Calculated properties

- adsorbate-free monoclinic HfO$_{2}$(001) surface, ordered monolayer of the phosphonic acid C10H6F17O3P (R-PO(OH)2 → RPO3H* + H*, R = 1H,1H,2H,2H-perfluorodecyl, H* on a surface anion): optB88-vdW on rev-vdW-DF2 geometries (remark: this kind of calculation missed its lab check; at one density or more, includes a rearrangement of the surface; at one density or more, protons moved, so the layer isn't quite the equation's product; at one density or more, the reference surface relaxed to a lower form) packing density with the lowest energy per molecule (out of 1.9, 2.53 and 3.79) 1.90 molecules/nm²
- gas-phase formation of Al(HCOO)(CH$_{3}$)$_{2}$ and HCl from Al(CH$_{3}$)$_{2}$Cl and HCOOH by protonolysis: transition-state theory with Eckart tunneling on CCSD(T)//ωB97X-D3(BJ) (remark: the same calculation in ωB97M-V missed its lab check on rates; overstated, as the saddle lies below the reactants) log10 of the rate constant in cm³ molecule⁻¹ s⁻¹ (100 °C, high-pressure limit) -12.4, log10 of the rate constant in cm³ molecule⁻¹ s⁻¹ (200 °C, high-pressure limit) -12.8, log10 of the rate constant in cm³ molecule⁻¹ s⁻¹ (300 °C, high-pressure limit) -12.9, log10 of the rate constant in cm³ molecule⁻¹ s⁻¹ (400 °C, high-pressure limit) -13.0